Computed values

| Crystal | Symmetry | System | Theory | Remark | Result |
|---|---|---|---|---|---|
| cubic gold | Fm-3m | isolated [111] wire in vacuum, 0.99 nm in diameter,, 31 atoms per unit cell | RPBE on rescaled r²SCAN geometries | this method missed its lab check on elements' work functions | work function 4.69 eV |
| Al(CH3) adlayer on the Pt(111) surface | - | slab cell with a surface area of 1.29 nm² | rev-vdW-DF2 | the surface itself rearranges; a forced packing, past saturation | work function at an adsorbate density of 10.9 nm⁻² 4.28 eV; average QTAIM (Bader) charge per adsorbate at 10.9 nm⁻² 1.39 e |
| CN adlayer on the Cu(111) surface | - | slab cell with a surface area of 0.9 nm² | rev-vdW-DF2 | the surface itself rearranges | work function at an adsorbate density of 7.8 nm⁻² 7.53 eV; average QTAIM (Bader) charge per adsorbate at 7.8 nm⁻² -0.53 e |
| Mo | Im-3m | free-standing 1.34 nm thick (110) film, 6 atomic layers | r²SCAN | this method missed its lab check on elements' work functions | work function 4.58 eV |
| CuAl2 | I4/mcm | free-standing 0.8 nm diameter [100] nanowire, 21 atoms per repeat, as Al14Cu7 | r²SCAN | this method missed its lab check on elements' work functions | work function 4.21 eV |
| Zn(0001) substrate with a pseudomorphic Fe coating | - | overlayer coverage Θ = 1 monolayer | r²SCAN+rVV10 | - | work function 4.78 eV; d_min between first-ML atoms and substrate Zn 2.65 Å; first-layer Bader charge per atom 0.04 e; surface-layer spin moment per atom, magnitude, from Hirshfeld analysis 2.95 Bohr magnetons; top-layer d-band center, εd − EF -1.33 eV |
| adlayer of Me-amd on Ru/Si-terminated CsCl-type RuSi(110) | - | 1.7 nm² cell, Me-amd: N,N'-dimethylacetamidinate | rev-vdW-DF2 | - | work function at an adsorbate density of 2.4 nm⁻² 3.00 eV; average QTAIM (Bader) charge per adsorbate at 2.4 nm⁻² -0.51 e; work function at an adsorbate density of 2.9 nm⁻² 2.73 eV; average QTAIM (Bader) charge per adsorbate at 2.9 nm⁻² -0.56 e; work function at an adsorbate density of 3.5 nm⁻² 2.35 eV; average QTAIM (Bader) charge per adsorbate at 3.5 nm⁻² -0.73 e |
| Al/Rh-terminated RhAl(110) bearing a Me-amd adlayer | - | 1.01 nm² cell, Me-amd: N,N'-dimethylacetamidinate | rev-vdW-DF2 | - | work function at an adsorbate density of 4.0 nm⁻² 2.04 eV; average QTAIM (Bader) charge per adsorbate at 4.0 nm⁻² -0.88 e |
| cubic cobalt disilicide | Fm-3m | free-standing (111) slab, 3.07 nm thick,, 30-atomic-layer slab, Si-terminated on both sides, unrelaxed spacing of 0.77 Å to the subsurface Co layer, ordered F adlayer of 8.2 atoms/nm² on the top surface | PBEsol on rescaled r²SCAN geometries | this method missed its lab check on elements' work functions | WF (avg. of top and bottom faces) 5.84 eV |
| NH3 adlayer on the Rh(211) surface | - | slab cell with a surface area of 1.07 nm² | rev-vdW-DF2 | - | work function at an adsorbate density of 7.5 nm⁻² 2.24 eV; average QTAIM (Bader) charge per adsorbate at 7.5 nm⁻² 0.01 e |
| one Sb atom on free-standing graphene with a divacancy whose 4 rim atoms are replaced by N and O in turn | - | where it lands, in a periodic sheet of 70 atoms | r²SCAN+rVV10 | - | E_vac − EF on the atom's side 4.08 eV |
| one Sn atom on free-standing graphene with a trivacancy | - | where it lands, in a periodic sheet of 69 atoms | r²SCAN+rVV10 | - | E_vac − EF on the atom's side 4.68 eV |
| an adlayer of SiH on Si-terminated HfSi(210) (axes b < c < a) | - | 1.07 nm² cell | rev-vdW-DF2 | - | work function at an adsorbate density of 14.0 nm⁻² 4.33 eV; average QTAIM (Bader) charge per adsorbate at 14.0 nm⁻² -0.22 e; work function at an adsorbate density of 15.0 nm⁻² 4.20 eV; average QTAIM (Bader) charge per adsorbate at 15.0 nm⁻² -0.22 e |
| Hf(0001) substrate with a pseudomorphic Au coating | - | 2 monolayers | r²SCAN+rVV10 | the slab's magnetism may be an artefact | work function 5.05 eV; d_min between first-ML atoms and substrate Hf 2.82 Å; surface-layer spin moment per atom, magnitude, from Hirshfeld analysis 0.00 Bohr magnetons; top-layer d-band center, εd − EF -3.30 eV |
| adlayer of atomic Si on Si-terminated TiSi(210) (axes b < c < a) | - | slab cell with a surface area of 0.97 nm² | rev-vdW-DF2 | lies above a mixture of thinner and denser layers in rev-vdW-DF2 | work function at an adsorbate density of 4.1 nm⁻² 5.00 eV; average QTAIM (Bader) charge per adsorbate at 4.1 nm⁻² -0.26 e; work function at an adsorbate density of 6.2 nm⁻² 4.82 eV; average QTAIM (Bader) charge per adsorbate at 6.2 nm⁻² -0.22 e; work function at an adsorbate density of 8.2 nm⁻² 4.71 eV; average QTAIM (Bader) charge per adsorbate at 8.2 nm⁻² -0.18 e |
| tetragonal titanium monoaluminide | P4/mmm | isolated [001] wire in vacuum, 0.95 nm in diameter,, indices of the four-atom cell, 18 atoms per repeat, as Al9Ti9 | r²SCAN | this method missed its lab check on elements' work functions; magnetic here, unlike the bulk, perhaps spuriously | work function 3.81 eV |